First-principles data

Formula  Symmetry  System  Functional  Remark  Result
Ni₃PtCo₃Fe  R3̄m, #166  substitutional aluminum impurity at the iron site (Al_Fe), site fraction 1/4  PBEsol  -  ΔE_sub -1.3 eV
Cu₂SiSe₃  Imm2, #44  -  HSE06  -  average DOS within approximately ±0.4 eV of the Fermi level 0.019 states/eV per atom
AuIrTi (100)  C2/m, #12  4.4 Å thin film  optB88-vdW  doubtful: it includes the strain energy of another functional's geometry  surface energy per unit area 1.9 J/m²
Nb₂V₂C₃Si  P3m1, #156  -  TM  -  average DOS within approximately ±0.4 eV of the Fermi level 0.543 states/eV per atom
SeS₂ (selenium disulfide)  P1, #1  -  LDA  -  calculated largest gap near E_F 1.141 eV; calculated energy of the lowest unoccupied state relative to the highest occupied state 1.141 eV
WUO₄F₄  -  nanosheet  r²SCAN  -  E_vac − E_VBM 8.3 eV
NbHfS₂Te₂  P2/m, #10  nanosheet, layer number N = 1  r2SCAN-L  -  WF 4.7 eV
Ti₂LaBaO₆  P4/mmm, #123  -  HISS  -  average DOS within approximately ±0.4 eV of the Fermi level 0.227 states/eV per atom
Cu₄Ni₄Rh (001)  I4/mmm, #139  7.0 Å thin film  r²SCAN  doubtful: it includes the strain energy of another functional's geometry  surface energy per unit area 2.1 J/m²
Zn₂MgS₃  Pmn2₁, #31  substitutional antimony impurity at the sulfur site (Sb_S) (next to 1 Mg and 3 Zn), site fraction 1/12  HSE06  -  calculated largest gap near E_F 1.658 eV; calculated energy of the lowest unoccupied state relative to the highest occupied state 0.000 eV
Ga₂AgPd₂Sc (101̄0)  P3̄m1, #164  7.6 Å thin film  PBEsol  -  average DOS within approximately ±0.2 eV of the Fermi level 0.535 states/eV per atom
Ba2ZnO3  C2/c  Bi substituting for Zn, 1 in 4  PBE0-1/3  -  calculated energy of the lowest unoccupied state relative to the highest occupied state 2.479 eV; net spin magnetisation per cell 1 μB; max. atomic spin moment m_s 0.113 μB